Q: What does r²SCAN give for La2Ni2In (space group Cmmm)?
A: The ρ is 7.33 g/cm^3, the E$_{hull}$ (compound itself excluded from the hull) is -12 meV atom⁻¹, the cohesive energy per atom is 4.37 eV per atom and the electronic DOS g(E$_{F}$) is 0.65 per eV per atom.

Q: What does r²SCAN give for NiAg2In6 (space group P-3m1)?
A: The ρ is 7.94 g/cm^3, the E$_{hull}$ (compound itself excluded from the hull) is 8 meV atom⁻¹, the cohesive energy per atom is 2.85 eV per atom and the electronic DOS g(E$_{F}$) is 0.36 per eV per atom.

Task: estimate the r²SCAN result for LiB6N4 (space group P-3m1).
Answer: ρ 2.08 g/cm^3 and cohesive energy per atom 6.19 eV per atom

Q: What does HSE give for Mn$_{2}$Nd$_{2}$Ca$_{2}$O$_{9}$ (space group #150)?
A: The ρ is 5.50 g/cm^3 and the E$_{hull}$ (compound itself excluded from the hull) is 14 meV atom⁻¹.

Q: What does r²SCAN give for ordered W$_{0.75}$Mo$_{0.25}$ (space group #225)?
A: The ρ is 16.97 g/cm^3, the E$_{hull}$ (compound itself excluded from the hull) is 2 meV atom⁻¹, the cohesive energy per atom is 7.39 eV per atom and the electronic DOS g(E$_{F}$) is 0.45 per eV per atom.

Task: estimate the r²SCAN result for LiTb4Ni (space group F-43m).
Answer: ρ 7.50 g/cm^3 and electronic DOS g(E$_{F}$) 0.91 per eV per atom

Q: What does r²SCAN give for Ag$_{8}$AuSc$_{7}$Se$_{16}$O$_{64}$ (space group #12)?
A: The ρ is 4.31 g/cm^3, the E$_{hull}$ (compound itself excluded from the hull) is 25 meV atom⁻¹ and the cohesive energy per atom is 4.06 eV per atom.

Q: What does r2SCAN+rVV10 give for AsS$_{3}$ (space group #199)?
A: The ρ is 2.83 g/cm^3, the E$_{hull}$ (compound itself excluded from the hull) is 58 meV atom⁻¹ and the cohesive energy per atom is 3.12 eV per atom.

Task: estimate the r²SCAN result for Ir4GeAs3 (space group Pm).
Answer: ρ 13.95 g/cm^3, E$_{hull}$ (compound itself excluded from the hull) 120 meV atom⁻¹, cohesive energy per atom 5.38 eV per atom and electronic DOS g(E$_{F}$) 0.20 per eV per atom

Task: estimate the r²SCAN result for ordered Hf$_{0.375}$Zr$_{0.625}$N (space group #166).
Answer: ρ 9.63 g/cm^3, E$_{hull}$ (compound itself excluded from the hull) 41 meV atom⁻¹, cohesive energy per atom 7.29 eV per atom and electronic DOS g(E$_{F}$) 0.30 per eV per atom

Task: estimate the r2SCAN+U result for MnHgTe$_{3}$O$_{12}$ (space group #14).
Answer: ρ 5.87 g/cm^3 and E$_{hull}$ (compound itself excluded from the hull) 36 meV atom⁻¹

When SnTe (Fm-3m) is measured, the density is 6.45 g/cm³ (298 K).
Q: What does rev-vdW-DF2 give for SnTe (space group Pnma)?
A: The ρ is 6.36 g/cm^3 and the electronic DOS g(E$_{F}$) is 0.01 per eV per atom.

Task: estimate the r²SCAN result for Rh$_{2}$Sb (space group #62).
Answer: ρ 11.26 g/cm^3, cohesive energy per atom 4.82 eV per atom and electronic DOS g(E$_{F}$) 0.612 per eV per atom

Q: What does r²SCAN give for orthorhombic antiperovskite Ba$_{3}$GeO?
A: The ρ is 5.35 g/cm^3, the E$_{hull}$ (compound itself excluded from the hull) is -29 meV atom⁻¹ and the cohesive energy per atom is 4.08 eV per atom.

Q: What does r²SCAN give for CaCoO$_{5}$As (space group #15) (non-spin-polarized)?
A: The ρ is 4.70 g/cm^3, the cohesive energy per atom is 4.84 eV per atom and the electronic DOS g(E$_{F}$) is 0.122 per eV per atom.

Q: What does r²SCAN give for MnCo2Ir6 (space group Cmcm)?
A: The ρ is 18.26 g/cm^3, the E$_{hull}$ (compound itself excluded from the hull) is 95 meV atom⁻¹, the cohesive energy per atom is 6.19 eV per atom and the electronic DOS g(E$_{F}$) is 0.92 per eV per atom.

When CuGeO3 (Pmma) is measured, the density is 5.1 g/cm³ (300 K).
Q: What does r2SCAN+rVV10 give for orthorhombic CuGeO3 (space group Pmma)?
A: The ρ is 5.23 g/cm^3, the E$_{hull}$ (compound itself excluded from the hull) is 61 meV atom⁻¹ and the cohesive energy per atom is 4.75 eV per atom.

Q: What does r²SCAN give for Ni$_{26}$La$_{8}$Br$_{3}$ (space group #10)?
A: The ρ is 7.36 g/cm^3, the E$_{hull}$ (compound itself excluded from the hull) is 60 meV atom⁻¹, the cohesive energy per atom is 4.65 eV per atom and the electronic DOS g(E$_{F}$) is 0.62 per eV per atom.

In the lab, TaS2 (phase not stated) shows a cohesive energy of 5.87 eV per atom. In the lab, TaS2 (β, hexagonal) shows a density of 7.05 g/cm³.
Task: estimate the r2SCAN+rVV10 result for tantalum(IV) sulfide (space group #188).
Answer: ρ 6.66 g/cm^3, E$_{hull}$ (compound itself excluded from the hull) 14 meV atom⁻¹, cohesive energy per atom 6.03 eV per atom and electronic DOS g(E$_{F}$) 0.58 per eV per atom

Q: What does r2SCAN+rVV10 give for In4PbBi3 (space group I4/mcm)?
A: The ρ is 9.23 g/cm^3, the E$_{hull}$ (compound itself excluded from the hull) is 53 meV atom⁻¹, the cohesive energy per atom is 2.64 eV per atom and the electronic DOS g(E$_{F}$) is 0.41 per eV per atom.

Q: What does r²SCAN give for K2BaAuBO3 (space group P63/mmc)?
A: The ρ is 4.30 g/cm^3, the E$_{hull}$ (compound itself excluded from the hull) is 72 meV atom⁻¹ and the cohesive energy per atom is 4.75 eV per atom.

Q: What does r²SCAN give for Ga$_{5}$V$_{4}$O$_{16}$(AsO$_{4}$)·H$_{2}$O (space group #1)?
A: The ρ is 2.88 g/cm^3, the E$_{hull}$ (compound itself excluded from the hull) is 44 meV atom⁻¹ and the cohesive energy per atom is 5.08 eV per atom.

Task: estimate the r2SCAN+rVV10 result for Na$_{3}$AsTe$_{3}$ (space group #198).
Answer: ρ 4.17 g/cm^3, E$_{hull}$ (compound itself excluded from the hull) 10 meV atom⁻¹ and cohesive energy per atom 2.71 eV per atom

Task: estimate the r²SCAN result for ZrNbFe3Rh (space group P-6m2).
Answer: ρ 8.53 g/cm^3, cohesive energy per atom 5.47 eV per atom and electronic DOS g(E$_{F}$) 0.643 per eV per atom

Task: estimate the r²SCAN result for Ta3C2 (space group Fddd).
Answer: ρ 14.67 g/cm^3, E$_{hull}$ (compound itself excluded from the hull) 53 meV atom⁻¹, cohesive energy per atom 8.43 eV per atom and electronic DOS g(E$_{F}$) 0.45 per eV per atom

Task: estimate the r2SCAN+rVV10 result for SnMoO4F2 (space group P21/m).
Answer: ρ 5.36 g/cm^3 and cohesive energy per atom 5.02 eV per atom

In experiments on PbCrO4 (crocoite, P21/c), the density is 6 g/cm³ (specific gravity).
Task: estimate the r2SCAN+U result for PbCrO4 (space group I41/a).
Answer: ρ 6.40 g/cm^3 and E$_{hull}$ (compound itself excluded from the hull) 9 meV atom⁻¹

Task: estimate the r²SCAN result for MnCa$_{6}$N$_{5}$ (space group #193).
Answer: ρ 2.98 g/cm^3, E$_{hull}$ (compound itself excluded from the hull) -19 meV atom⁻¹ and cohesive energy per atom 4.33 eV per atom

Q: What does r2SCAN+rVV10 give for Cd$_{2}$HgSe$_{2}$S (space group #36)?
A: The ρ is 6.21 g/cm^3, the E$_{hull}$ (compound itself excluded from the hull) is 29 meV atom⁻¹ and the cohesive energy per atom is 2.54 eV per atom.

Task: estimate the r²SCAN result for chalcopyrite CuBSe$_{2}$ (space group #122).
Answer: ρ 5.71 g/cm^3, E$_{hull}$ (compound itself excluded from the hull) 42 meV atom⁻¹ and cohesive energy per atom 3.97 eV per atom

Task: estimate the r2SCAN+rVV10 result for Ga$_{2}$In$_{12}$MnMgLiAs$_{16}$ (space group #42).
Answer: ρ 5.35 g/cm^3, E$_{hull}$ (compound itself excluded from the hull) 45 meV atom⁻¹, cohesive energy per atom 3.22 eV per atom and electronic DOS g(E$_{F}$) 0.10 per eV per atom

Q: What does r²SCAN give for Ta$_{3}$AcO$_{9}$ (space group #62)?
A: The ρ is 9.36 g/cm^3, the E$_{hull}$ (compound itself excluded from the hull) is -7 meV atom⁻¹ and the cohesive energy per atom is 7.39 eV per atom.